Simulation summary

| crystal | symmetry | method | elastic shear modulus [GPa] | modulus of elasticity [GPa] | lab value |
|---|---|---|---|---|---|
| CdSbAs | R3m, No. 160 | r²SCAN+rVV10 | 18 | 49 | - |
| L10 CuAu | P4/mmm, No. 123 | DFT (r2SCAN) | 31 | 86 | CuAu (fcc, Fm-3m): Young's modulus 102.97 GPa (polycrystal) |
| Sc2TeO6 | P321, No. 150 | DFT (r2SCAN) | 73 | 191 | - |
| As4Se3 | Pnma, No. 62 | r²SCAN+D4 | 6 | 14 | - |
| Ho2C2Te | C2/m, No. 12 | DFT (r2SCAN) | 42 | 108 | - |
| Sr3CoN3 | P63/m, No. 176 | DFT (r2SCAN) | 37 | 93 | - |
| CsPdBi | P21/m, No. 11 | r²SCAN+rVV10 | 9 | 25 | - |
| Ta3S4 | P63/m | r²SCAN+rVV10 | 59 | 151 | - |